Q: What does MACE-MPA-0 (machine-learned potential) give for VFeF6 in R-3 (+1% biaxial strain in the (0001) plane)?
A: The strain energy is 0.420 meV/atom and the mean in-plane stress σ_∥ (positive = tensile) is 0.502 GPa.

Task: estimate the MACE-MPA-0 (machine-learned potential) result for spinel MgV2O4 in Fd-3m (+1% biaxial strain in the (001) plane) (remark: not the ground state).
Answer: strain energy 1.364 meV/atom and mean in-plane stress σ_∥ (positive = tensile) 1.895 GPa

Task: estimate the GFN1-xTB (tight binding) result for brookite titanium(IV) oxide (-0.8% [001] uniaxial strain).
Answer: strain energy 0.403 meV/atom and longitudinal stress in uniaxial tension (+) or compression (−) -1.565 GPa

Task: estimate the LDA result for HgSe in P3221 (-0.75% uniaxial strain along [1-100]).
Answer: strain energy 0.250 meV/atom and longitudinal stress in uniaxial tension (+) or compression (−) -0.314 GPa

Task: estimate the MACE-MPA-0 (machine-learned potential) result for MgZn3O4 in P-43m (-4.5% uniaxial strain along [001], other dimensions held).
Answer: strain energy 12.14 meV/atom and longitudinal stress in uniaxial tension (+) or compression (−) -6.981 GPa

Q: What does MACE-MPA-0 (machine-learned potential) give for monoclinic Ag2CdGeSeTe3 in Cm (+1% [100] uniaxial strain)?
A: The strain energy is 0.304 meV/atom and the longitudinal stress in uniaxial tension (+) or compression (−) is 0.305 GPa.

Q: What does PBEsol give for monoclinic ordered Cd0.25Hg0.25Zn0.5Se in Cm (-1% [100] uniaxial strain)?
A: The strain energy is 0.439 meV/atom and the longitudinal stress in uniaxial tension (+) or compression (−) is -0.552 GPa.

Q: What does SOGGA give for SrSi2-type barium silicide ((001) biaxial strain, ε = +2.4%)?
A: The strain energy is 7.903 meV/atom and the mean in-plane stress σ_∥ (positive = tensile) is 2.187 GPa.

Task: estimate the PBEsol result for Sr2Sc3InO8 in Cm (+1.5% biaxial strain in the (100) plane).
Answer: strain energy 4.550 meV/atom and mean in-plane stress σ_∥ (positive = tensile) 3.785 GPa

Task: estimate the SevenNet-l3i5 (machine-learned potential) result for tetragonal AgCuCdSiTe4 in I-4 ((110) biaxial strain, ε = +1%).
Answer: strain energy 1.175 meV/atom and mean in-plane stress σ_∥ (positive = tensile) 0.622 GPa

Task: estimate the MEAM (force field) result for cubic Cr2Co in Fd-3m (under biaxial strain of -1.5% in the (111) plane, other dimensions fixed).
Answer: strain energy 13.82 meV/atom and mean in-plane stress σ_∥ (positive = tensile) -11.74 GPa

Task: estimate the rVV10 result for monoclinic magnesium metastannate in P21/m ((001) biaxial strain, ε = +1.5%).
Answer: strain energy 2.497 meV/atom and mean in-plane stress σ_∥ (positive = tensile) 1.845 GPa

Task: estimate the PBEsol result for rhombohedral yttrium monoaluminate in R-3c (under biaxial strain of +2.4% in the (0001) plane, other dimensions fixed).
Answer: strain energy 18.11 meV/atom and mean in-plane stress σ_∥ (positive = tensile) 11.86 GPa

Task: estimate the PET-OMat-S+D3(BJ) (machine-learned potential) result for orthorhombic BaAlGaSe4 in Ama2 (-1.5% [001] uniaxial strain).
Answer: strain energy 1.331 meV/atom and longitudinal stress in uniaxial tension (+) or compression (−) -0.997 GPa

Task: estimate the PET-OMAD-S (machine-learned potential) result for LuAuGe in P63mc (-1% uniaxial strain along [1-100]).
Answer: strain energy 0.643 meV/atom and longitudinal stress in uniaxial tension (+) or compression (−) -1.069 GPa

Q: What does r2SCAN give for cubic carbon in Fd-3m ((110) biaxial strain, ε = +3%)?
A: The strain energy is 37.61 meV/atom and the mean in-plane stress σ_∥ (positive = tensile) is 33.51 GPa.

Task: estimate the r2SCAN result for LiNbO3-type ZnTiO3 in R3c (+0.8% uniaxial strain along [1-100]).
Answer: strain energy 0.470 meV/atom and longitudinal stress in uniaxial tension (+) or compression (−) 1.823 GPa

Q: What does r2SCAN+D3(BJ) give for 1T-hafnium(IV) selenide (applied [1-100]–[0001] shear of +3%)?
A: The strain energy is 0.700 meV/atom and the τ_shear is 0.283 GPa.

Q: What does PBEsol give for rhombohedral VFe4AlSi2 in R-3m ((10-10) biaxial strain, ε = -1.5%)?
A: The strain energy is 8.137 meV/atom and the mean in-plane stress σ_∥ (positive = tensile) is -8.379 GPa.

Q: What does LDA give for α-plumbous oxide ((110) biaxial strain, ε = +3%)?
A: The strain energy is 9.470 meV/atom and the mean in-plane stress σ_∥ (positive = tensile) is 2.450 GPa.

Q: What does SevenNet-0 (machine-learned potential) give for tetragonal manganese gallium sulfide in I-4 ((001) biaxial strain, ε = -3%)?
A: The strain energy is 5.859 meV/atom and the mean in-plane stress σ_∥ (positive = tensile) is -1.426 GPa.

Q: What does PBEsol give for rhombohedral ordered Sc0.25In0.25Ga0.5N in R-3m ((0001) biaxial strain, ε = -1.2%)?
A: The strain energy is 4.863 meV/atom and the mean in-plane stress σ_∥ (positive = tensile) is -6.106 GPa.

Task: estimate the PBEsol result for rhombohedral Ga5Al2P3Sb4 in R3m (under biaxial strain of +3% in the (0001) plane, other dimensions fixed).
Answer: strain energy 19.64 meV/atom and mean in-plane stress σ_∥ (positive = tensile) 3.930 GPa

Task: estimate the PET-OMat-S (machine-learned potential) result for trigonal Mg5ZnO6 in P-3m1 ((0001) biaxial strain, ε = +1.5%).
Answer: strain energy 4.789 meV/atom and mean in-plane stress σ_∥ (positive = tensile) 5.130 GPa